Li3Cr2TiO6 [P-1]
functional: r2SCAN+U
electron density-of-states effective mass: 4.6 m0
NC (300 K): 2.5e+20 per cm³
ΔE to next CB (same spin): 0.21 eV
mh*: 5.6 m0
hole density-of-states effective mass: 10 m0
NV (300 K): 8.5e+20 per cm³

CeNaPb2S4 [P2/m]
functional: r2SCAN+rVV10
electron density-of-states effective mass: 4.4 m0
NC (300 K): 2.3e+20 per cm³
ΔE to next CB (same spin): 0.01 eV
hole density-of-states effective mass: 17 m0
NV (300 K): 1.8e+21 per cm³
VB1–VB2 splitting in the spin channel of the VBM: 0.00 eV

BaGeLiNaS4 [I-4]
functional: DFT (r2SCAN)
electron density-of-states effective mass: 0.54 m0
NC (300 K): 9.9e+18 per cm³
CB1–CB2 separation: 1.97 eV
mh*: 1.6 m0
hole density-of-states effective mass: 1.6 m0
NV (300 K): 4.9e+19 per cm³

F6LaRh [R-3]
functional: DFT (r2SCAN)
electron density-of-states effective mass: 8.7 m0
NC (300 K): 6.4e+20 per cm³
CB1–CB2 separation: 0.00 eV
mh*: 22 m0
hole density-of-states effective mass: 36 m0
NV (300 K): 5.5e+21 per cm³